Simulation summary

Br-doped 2H-WSe$_{2}$ (P63/mmc) with 2.08% of Se sites substituted (6.7×10²⁰ cm⁻³), layered bulk, neutral dopants in a periodic supercell, undoped r2SCAN+rVV10 lattice parameters, without SOC
functional: LAK on r2SCAN+rVV10 geometries
remark: the same calculation in HSE06 missed its lab check
theoretical carrier-induced bandgap shift at matched electron density (undoped host, uniform neutralising background): 0.001 eV

GaP:Se (F-43m, N_Se = 3.9×10²⁰ cm⁻³, 1.56% of P sites), neutral dopants arranged periodically, fixed undoped r2SCAN cell, without spin-orbit interaction
functional: r²SCAN
remark: the same calculation in HSE06 missed its lab check
theoretical carrier-induced bandgap shift at matched electron density (undoped host, uniform neutralising background): -0.004 eV

cubic SrTiO3 (Pm-3m) with Y on 3.7% of the Sr sites (6.2×10²⁰ cm⁻³), periodic array of neutral dopants, at the undoped r2SCAN lattice, no spin-orbit coupling
functional: TASK on r2SCAN geometries
remark: the same calculation in HSE06 missed its lab check; forms that distort the whole host were lower
theoretical carrier-induced bandgap shift at matched electron density (undoped host, uniform neutralising background): 0.059 eV
conductivity effective mass of the undoped host with an equal electron concentration in jellium: 0.746 mₑ
unscreened plasma energy E$_{p}$ of the undoped host with an equal conduction-electron density on a uniform positive background: 1.07 eV

GaSb:Si (F-43m, N_Si = 2.7×10²⁰ cm⁻³, 1.56% of Ga sites), neutral dopant repeated periodically, cell clamped at the dopant-free r2SCAN+rVV10 lattice, SO coupling ignored
functional: r²SCAN
remark: the same calculation in HSE06 missed its lab check
theoretical carrier-induced bandgap shift at matched electron density (undoped host, uniform neutralising background): 0.000 eV

R3m γ-InSe with 6.25% Si_In (Si concentration 1.1×10²¹ cm⁻³), layered bulk, q = 0 dopants in a periodic supercell, site adjacent to 3 Se and 1 In on the +z side of its layer, cell fixed at the host r2SCAN+rVV10 lattice, dopant site 3m, spin-orbit coupling not included
functional: r2SCAN on r2SCAN+rVV10 geometries
remark: the same calculation in HSE06 missed its lab check; another form is close in energy, and other methods may prefer it
theoretical carrier-induced bandgap shift at matched electron density (undoped host, uniform neutralising background): -0.010 eV

F-43m phase of ZnTe with Cl-for-Te substitution at 6.25% of the Te positions (doping level 1.1×10²¹ cm⁻³), neutral dopant repeated periodically, cell clamped at the dopant-free r2SCAN+rVV10 lattice, SO coupling ignored
functional: r²SCAN
remark: the same calculation in HSE06 missed its lab check
theoretical carrier-induced bandgap shift at matched electron density (undoped host, uniform neutralising background): -0.015 eV

Zn$_{2}$SnO$_{4}$ (P$_{4122}$), with 6.25% of Zn replaced by Al (1.5 × 10^21 cm^-3), ordered array of neutral impurities, 6 nearest-neighbor O, pure host's r2SCAN lattice, local symmetry 2, spin-orbit coupling neglected
functional: LAK on r2SCAN geometries
remark: the same calculation in HSE06 missed its lab check
theoretical carrier-induced bandgap shift at matched electron density (undoped host, uniform neutralising background): -0.008 eV
optical band gap widening (undoped host, same electron concentration, jellium background): 1.353 eV
conductivity effective mass of the undoped host with an equal electron concentration in jellium: 0.465 mₑ
unscreened plasma energy E$_{p}$ of the undoped host with an equal conduction-electron density on a uniform positive background: 2.14 eV

CdTe:N (F-43m, N_N = 2.3×10²⁰ cm⁻³, 1.56% of Te sites), neutral dopant repeated periodically, cell clamped at the dopant-free r2SCAN+rVV10 lattice, SO coupling ignored
functional: TASK on r2SCAN geometries
remark: the same calculation in HSE06 missed its lab check
theoretical hole-induced band gap change in the pristine host (jellium model, equal carrier density): 0.008 eV
blue shift of the absorption edge of the undoped host at the same hole concentration in jellium: 0.169 eV
optical mass of the pristine host at the same hole density with compensating jellium: 0.605 mₑ
unscreened plasma energy of the undoped host at the same hole concentration with a jellium background: 0.717 eV